First-principles data

Compound  Space group  Theory  Result
ordered Rb1.5K0.5CeSe3  C2/m  HSE06  calculated smallest valence-to-conduction band separation at the same k-point 1.80 eV; calculated band-gap energy (incl. SOC) 1.52 eV; calculated E_g^dir (with SOC) 1.58 eV
Ti2TeSe6  C2/m  HSE06  calculated smallest valence-to-conduction band separation at the same k-point 0.65 eV; calculated band-gap energy (incl. SOC) 0.37 eV; calculated E_g^dir (with SOC) 0.61 eV
Cs2NaAlBi2  Ibam  HSE06  calculated smallest valence-to-conduction band separation at the same k-point 1.25 eV; calculated band-gap energy (incl. SOC) 0.59 eV; calculated E_g^dir (with SOC) 0.68 eV
PtInF6  P-1  HSE06  calculated smallest valence-to-conduction band separation at the same k-point 2.81 eV